First-principles data

Calculations on tetragonal HfNb2Al (space group P4/mmm) with DFT-HSE06 yield a bulk elastic modulus of 136 GPa.
Calculations on tetragonal Sr4ZnIn (space group P4/mmm) with DFT-PBEsol yield a bulk elastic modulus of 20 GPa.
With r²SCAN+D3(BJ), we obtain for triclinic Hf2SnSTe4Se (space group P1) (remark: doubtful: it relaxed to a cell whose proportions differ from the given one's by over 8%) a bulk elastic modulus of 23 GPa.
Calculations on TaAgAl (space group I4mm) with DFT-HSE06 yield a bulk elastic modulus of 139 GPa.